Task: estimate the HSE06 ΔSCF result for an O atom (bonded to 3 Hf at 2.02 to 2.35 Å; 5.9 Å into the amorphous HfO2 from the interface) in a stack of (001)Ge/HfO2 structure (remark: atoms' shifts narrowly missed their lab check; one small model of the interface).
Answer: O 1s core-level shift with respect to the mean binding energy in the a-HfO2 interior -0.38 eV

Q: What does rev-vdW-DF2//r²SCAN+rVV10 give for the reaction [C4H10O3P]* + Ru(tmm)(CO)3 → [C4H10O3P]Ru(tmm)(CO)2* + CO (Ru(tmm)(CO)3 = tricarbonyl(trimethylenemethane)ruthenium) at a full inhibitor layer of butylphosphonic acid (bound by BuPO3H2 → PC4H10O3* + ½ H2; 5.4 per nm²) on bare Cu(111) (1.48 nm² cell) (remark: not checked against measurements; from a constrained structure, not a true saddle)?
A: The saddle-point energy relative to the isolated reactants is 5.46 eV and the activation barrier from the adsorbed state is 5.77 eV.

Q: What does PBEsol + Boltzmann transport with a constant relaxation time give for tetragonal Y-Zn-Sn compound YZnSn2 (P4/nmm, No. 129) (r2SCAN lattice parameters and atomic positions) (remark: the same calculation in r2SCAN missed its lab check on Hall coefficients for a constant mean free path)?
A: The ordinary Hall coefficient R0 at 295 K in a weak field parallel to a (negative for electron-like carriers) is 0.613 ×10⁻¹⁰ m³/C, the ordinary Hall resistivity per unit field ρH/B at 295 K for weak B along c (negative for electron-like conduction) is 0.840 ×10⁻¹⁰ m³/C and the orientationally averaged weak-field ordinary Hall coefficient at 295 K is 0.689 ×10⁻¹⁰ m³/C.

Task: estimate the rev-vdW-DF2 result for Ni-terminated δ-Ni2Si(100) (axes b < a < c) with adsorbed cyclo[CH(SiCl3)CHCHCHCH].
Answer: change in zero-point energy upon adsorption 0.01 eV, adsorbate net charge from Bader charge analysis -0.23 e, work-function difference between the surface with and without the adsorbate, one adsorbate per 1.05 nm² -0.17 eV and maximum harmonic vibrational wavenumber of the adsorbate 3106 cm^-1

Q: What does r²SCAN with HSE06 band edges + a hydrogenic model with r²SCAN's band mass give for indium replacing zinc (In_Zn) in zinc blende ZnSe (F-43m, No. 216) (remark: the host's gap may be too narrow; this method missed its lab check)?
A: The donor level (+1/0) above Ev is 2.40 eV and the donor level (+1/0) below Ec is 0.02 eV.
Measurements on ZnSe (F-43m) find a defect level below the conduction band of 0.029 eV (for In, donor, optical) and a defect level below the conduction band of 28.2 meV (for In, donor).

Q: What does DD-RSH-CAM give for an interstitial chromium atom (Cr_i) in orthorhombic hafnium oxide (Pca2_1, No. 29) (remark: a lower state may be missing; this method missed its lab check on levels)?
A: The zero-phonon line (ZPL) for hole capture at q = +2 is 4.57 eV, the structural relaxation energy after a defect of charge +2 captures a hole is 2.55 eV, the average phonon energy ⟨ħω⟩ for hole trapping at a defect of charge +2 is 51 meV, the classical hole capture barrier (q = +2) is 0.40 eV, the luminescence band maximum for radiative capture of a hole by the defect with charge +2 is 2.02 eV and the photoluminescence linewidth at 300 K for recombination of a valence-band hole with the defect in charge state +2 is 0.98 eV.

Task: estimate the CCSD(T) with measured sublimation enthalpies and rev-vdW-DF2's formation energy of the solid result for the reaction NbF5(g) + 9/2 SiH3N(CH3)2(g) → NbSi2(s) + 9/2 CH3NCH2(g) + 5/2 SiF2(g) + 9 H2(g).
Answer: reaction enthalpy at 298 K 4.89 eV

Q: What does ωB97M-V//ωB97X-D3(BJ) give for gaseous Mo(C4H6)(CO)2⁺ (doublet, cation of: (butadiene)dicarbonylmolybdenum) (remark: a ground state's spin is unsure)?
A: The E_elec(S = 3/2) − E_elec(S = 1/2) is 0.14 eV.